- Na$_{3}$Hg$_{2}$ in P4$_{2}$/mnm, cell and coordinates from the r²SCAN meta-GGA: r²SCAN + Boltzmann transport with a constant mean free path (remark: this method missed its lab check; the bands' parts of the mean Hall coefficient nearly cancel, so unequal scattering could change even its sign; so anisotropic that a polycrystal's value can lie far from the mean) ordinary weak-field Hall coefficient at 295 K (negative if electron-like) (field along a) 0.722 ×10⁻¹⁰ m³/C, ordinary weak-field Hall coefficient at 295 K (negative if electron-like) (field along c) -16.4 ×10⁻¹⁰ m³/C, ordinary weak-field Hall coefficient at 295 K (negative if electron-like) (averaged over directions) -5.00 ×10⁻¹⁰ m³/C
- Rh$_{5}$Ge$_{3}$ in Pbam, r²SCAN geometry, c < a < b setting: HSE06 + Boltzmann transport with a constant relaxation time (remark: the same calculation in r2SCAN missed its lab check on Hall coefficients for a constant mean free path; a component's sign depends on the scattering that is assumed) ordinary weak-field Hall coefficient at 295 K (negative if electron-like) (field along a) 0.229 ×10⁻¹⁰ m³/C, ordinary weak-field Hall coefficient at 295 K (negative if electron-like) (field along b) 1.51 ×10⁻¹⁰ m³/C, ordinary weak-field Hall coefficient at 295 K (negative if electron-like) (field along c) 2.11 ×10⁻¹⁰ m³/C, ordinary weak-field Hall coefficient at 295 K (negative if electron-like) (averaged over directions) 1.28 ×10⁻¹⁰ m³/C
- Zr$_{4}$NiP in P4/mcc, cell and coordinates from the r²SCAN meta-GGA: HSE06 + Boltzmann transport with a constant mean free path (remark: the same calculation in r2SCAN missed its lab check) ordinary weak-field Hall coefficient at 295 K (negative if electron-like) (field along a) 3.39 ×10⁻¹⁰ m³/C, ordinary weak-field Hall coefficient at 295 K (negative if electron-like) (field along c) -3.85 ×10⁻¹⁰ m³/C, ordinary weak-field Hall coefficient at 295 K (negative if electron-like) (averaged over directions) 0.977 ×10⁻¹⁰ m³/C
- Pt$_{3}$Ga in I4/mcm, cell and coordinates from the r²SCAN meta-GGA: r²SCAN + SOC + Boltzmann transport with a constant mean free path (remark: the same calculation in r2SCAN missed its lab check; the lattice has imaginary phonons at 295 K in one or more functionals; the mean Hall coefficient's sign depends on the scattering that is assumed) ordinary weak-field Hall coefficient at 295 K (negative if electron-like) (field along a) -1.24 ×10⁻¹⁰ m³/C, ordinary weak-field Hall coefficient at 295 K (negative if electron-like) (field along c) 0.996 ×10⁻¹⁰ m³/C, ordinary weak-field Hall coefficient at 295 K (negative if electron-like) (averaged over directions) -0.494 ×10⁻¹⁰ m³/C